Calculated properties

| Crystal | Symmetry | System | Method | Remark | Directionally averaged hole effective mass (harmonic mean) [m_0] |
|---|---|---|---|---|---|
| trigonal GeSi5 | P-3m1 | under uniaxial strain of +2% in the [0001] direction, other dimensions fixed | LDA | doubtful: the gap is so narrow that the bands may be inverted | 0.175 |